Calculated properties

When a single W adatom at an A step (with a square microfacet) of Mg(0001) is calculated with transition-state theory on PBEsol with r2SCAN+rVV10's prefactor (remark: the same calculation in r2SCAN+rVV10 missed its lab check on barriers; the adatom is metastable, as it's lower once it enters or rearranges the surface), the hopping rate per path along the step edge, at its foot, at 25 °C is 33000 s⁻¹, the hopping rate per path along the step edge, at its foot, at 100 °C is 1.2e+06 s⁻¹, the hopping rate per path along the step edge, at its foot, at 250 °C is 7.3e+07 s⁻¹ and the hopping rate per path along the step edge, at its foot, at 400 °C is 7.1e+08 s⁻¹.
When a single Pt atom adsorbed at the B step edge (triangular microfacet) of Ru(0001) is calculated with transition-state theory on RPBE with PBEsol's prefactor (remark: the same calculation in r2SCAN+rVV10 missed its lab check on barriers), the hopping rate per path along the step edge, at its foot, at 25 °C is 50 s⁻¹, the hopping rate per path along the step edge, at its foot, at 100 °C is 6100 s⁻¹, the hopping rate per path along the step edge, at its foot, at 250 °C is 1.5e+06 s⁻¹ and the hopping rate per path along the step edge, at its foot, at 400 °C is 3e+07 s⁻¹.
When a single Hf atom adsorbed at the B step edge (triangular microfacet) of Pd(111) is calculated with transition-state theory on r2SCAN+rVV10 with PBEsol's prefactor (remark: this method missed its lab check on barriers; the adatom is metastable, as it's lower once it enters or rearranges the surface; the slab's magnetism may be an artefact), the hopping rate per path along the step edge, at its foot, at 25 °C is 5500 s⁻¹, the hopping rate per path along the step edge, at its foot, at 100 °C is 280000 s⁻¹, the hopping rate per path along the step edge, at its foot, at 250 °C is 2.4e+07 s⁻¹ and the hopping rate per path along the step edge, at its foot, at 400 °C is 2.9e+08 s⁻¹.
When a single Rh atom adsorbed at the B step edge (triangular microfacet) of Ir(111) is calculated with transition-state theory on PBEsol with r2SCAN+rVV10's prefactor (remark: the same calculation in r2SCAN+rVV10 missed its lab check on barriers), the hopping rate per path along the step edge, at its foot, at 25 °C is 0.27 s⁻¹, the hopping rate per path along the step edge, at its foot, at 100 °C is 93 s⁻¹, the hopping rate per path along the step edge, at its foot, at 250 °C is 74000 s⁻¹ and the hopping rate per path along the step edge, at its foot, at 400 °C is 3e+06 s⁻¹.
When the isolated Fe adatom on Hf(0001) at an A step (square microfacet) is calculated with transition-state theory on PBEsol (remark: the same calculation in r2SCAN+rVV10 missed its lab check on barriers; a lower route may have been missed; functionals disagree on its spin), the hopping rate per path along the step edge, at its foot, at 25 °C is 0.00074 s⁻¹, the hopping rate per path along the step edge, at its foot, at 100 °C is 1.1 s⁻¹, the hopping rate per path along the step edge, at its foot, at 250 °C is 4600 s⁻¹ and the hopping rate per path along the step edge, at its foot, at 400 °C is 470000 s⁻¹.
When a single Al atom adsorbed at the B step edge (triangular microfacet) of Ag(111) is calculated with transition-state theory on PBEsol with r2SCAN+rVV10's prefactor (remark: the same calculation in r2SCAN+rVV10 missed its lab check on barriers; the adatom is metastable, as it's lower once it enters or rearranges the surface), the hopping rate per path along the step edge, at its foot, at 25 °C is 3.5e+07 s⁻¹, the hopping rate per path along the step edge, at its foot, at 100 °C is 3.5e+08 s⁻¹, the hopping rate per path along the step edge, at its foot, at 250 °C is 4.8e+09 s⁻¹ and the hopping rate per path along the step edge, at its foot, at 400 °C is 2.1e+10 s⁻¹.
When a single Pd adatom at a close-packed step of V(110) is calculated with transition-state theory on PBEsol (remark: the same calculation in r2SCAN+rVV10 missed its lab check on barriers), the hopping rate per path along the step edge, at its foot, at 25 °C is 1.3e+06 s⁻¹, the hopping rate per path along the step edge, at its foot, at 100 °C is 2.3e+07 s⁻¹, the hopping rate per path along the step edge, at its foot, at 250 °C is 6.1e+08 s⁻¹ and the hopping rate per path along the step edge, at its foot, at 400 °C is 3.7e+09 s⁻¹.
When a single bismuth adatom at a close-packed step of Pt(100) is calculated with transition-state theory on r2SCAN+rVV10 (remark: this method missed its lab check on barriers; the program warned about an electronic state), the hopping rate per path along the step edge, at its foot, at 25 °C is 3100 s⁻¹, the hopping rate per path along the step edge, at its foot, at 100 °C is 180000 s⁻¹, the hopping rate per path along the step edge, at its foot, at 250 °C is 1.9e+07 s⁻¹ and the hopping rate per path along the step edge, at its foot, at 400 °C is 2.6e+08 s⁻¹.
We ran transition-state theory on r2SCAN+rVV10 with PBEsol's prefactor on a single Sn atom adsorbed at the B step edge (triangular microfacet) of Rh(111) (remark: this method missed its lab check on barriers; the slab's magnetism may be an artefact) and found that its hopping rate per path along the step edge, at its foot, at 25 °C is 52000 s⁻¹, its hopping rate per path along the step edge, at its foot, at 100 °C is 1.7e+06 s⁻¹, its hopping rate per path along the step edge, at its foot, at 250 °C is 8.7e+07 s⁻¹ and its hopping rate per path along the step edge, at its foot, at 400 °C is 7.8e+08 s⁻¹.
We ran transition-state theory on RPBE with r2SCAN+rVV10's prefactor on a single In adatom at an A step (with a square microfacet) of Cu(111) (remark: the same calculation in r2SCAN+rVV10 missed its lab check on barriers) and found that its hopping rate per path along the step edge, at its foot, at 25 °C is 2.7e+10 s⁻¹ and its hopping rate per path along the step edge, at its foot, at 100 °C is 6.2e+10 s⁻¹.
When the isolated Co adatom on Zn(0001) at an A step (square microfacet) is calculated with transition-state theory on PBEsol with r2SCAN+rVV10's prefactor (remark: the same calculation in r2SCAN+rVV10 missed its lab check on barriers; the adatom is metastable, as it's lower once it enters or rearranges the surface; only a scale, as the barrier is under 3 kT), the hopping rate per path along the step edge, at its foot, at 25 °C is 9.7e+11 s⁻¹, the hopping rate per path along the step edge, at its foot, at 100 °C is 1.3e+12 s⁻¹, the hopping rate per path along the step edge, at its foot, at 250 °C is 1.9e+12 s⁻¹ and the hopping rate per path along the step edge, at its foot, at 400 °C is 2.3e+12 s⁻¹.
We ran transition-state theory on r2SCAN+rVV10 with PBEsol's prefactor on a single aluminum adatom at a close-packed step of Ta(110) (remark: this method missed its lab check on barriers; the slab's magnetism may be an artefact) and found that its hopping rate per path along the step edge, at its foot, at 25 °C is 860000 s⁻¹, its hopping rate per path along the step edge, at its foot, at 100 °C is 1.9e+07 s⁻¹, its hopping rate per path along the step edge, at its foot, at 250 °C is 6.5e+08 s⁻¹ and its hopping rate per path along the step edge, at its foot, at 400 °C is 4.6e+09 s⁻¹.
When the isolated Mn adatom on Ni(111) at an A step (square microfacet) is calculated with transition-state theory on RPBE (remark: the same calculation in r2SCAN+rVV10 missed its lab check on barriers), the hopping rate per path along the step edge, at its foot, at 25 °C is 2e+08 s⁻¹, the hopping rate per path along the step edge, at its foot, at 100 °C is 1.4e+09 s⁻¹, the hopping rate per path along the step edge, at its foot, at 250 °C is 1.3e+10 s⁻¹ and the hopping rate per path along the step edge, at its foot, at 400 °C is 4.4e+10 s⁻¹.
We ran transition-state theory on r2SCAN+rVV10 on a single niobium adatom at a close-packed step of Mo(110) (remark: this method missed its lab check on barriers; the slab's magnetism may be an artefact) and found that its hopping rate per path along the step edge, at its foot, at 25 °C is 590 s⁻¹, its hopping rate per path along the step edge, at its foot, at 100 °C is 52000 s⁻¹, its hopping rate per path along the step edge, at its foot, at 250 °C is 8.6e+06 s⁻¹ and its hopping rate per path along the step edge, at its foot, at 400 °C is 1.5e+08 s⁻¹.
When a single Al adatom at a close-packed step of fcc Co(100) is calculated with transition-state theory on r2SCAN+rVV10 with RPBE's prefactor (remark: this method missed its lab check on barriers), the hopping rate per path along the step edge, at its foot, at 25 °C is 6.1e+06 s⁻¹, the hopping rate per path along the step edge, at its foot, at 100 °C is 9.2e+07 s⁻¹, the hopping rate per path along the step edge, at its foot, at 250 °C is 2.1e+09 s⁻¹ and the hopping rate per path along the step edge, at its foot, at 400 °C is 1.1e+10 s⁻¹.
We ran transition-state theory on PBEsol with r2SCAN+rVV10's prefactor on the isolated Zn adatom on Au(111) at an A step (square microfacet) (remark: the same calculation in r2SCAN+rVV10 missed its lab check on barriers) and found that its hopping rate per path along the step edge, at its foot, at 25 °C is 2700 s⁻¹, its hopping rate per path along the step edge, at its foot, at 100 °C is 190000 s⁻¹, its hopping rate per path along the step edge, at its foot, at 250 °C is 2.5e+07 s⁻¹ and its hopping rate per path along the step edge, at its foot, at 400 °C is 3.8e+08 s⁻¹.